Calculated properties

Task: estimate the r²SCAN+rVV10 result for rhombohedral F3NaRa (R-3c, No. 167).
Answer: theoretical smallest valence-to-conduction band separation at the same k-point 7.17 eV

Task: estimate the PBE result for cubic bismuth trifluoride (Fm-3m, No. 225).
Answer: theoretical smallest valence-to-conduction band separation at the same k-point 4.11 eV

Task: estimate the HSE06 result for monoclinic Cs4Se14Zr3 (C2/c, No. 15).
Answer: theoretical smallest valence-to-conduction band separation at the same k-point 2.34 eV

Q: What does HSE06 give for orthorhombic Ag2BiS4Sb (Imma, No. 74)?
A: The theoretical smallest valence-to-conduction band separation at the same k-point is 1.90 eV.